Simulation summary

tetragonal CaNi2Ge2 in I4/mmm was studied in r2SCAN, where its reflectance at 633 nm equals 44 %, its light transmittance τv of a layer of thickness 10 nm under daylight illumination equals 45 % and its absolute reflectance anisotropy between polarizations at 633 nm equals 8 points.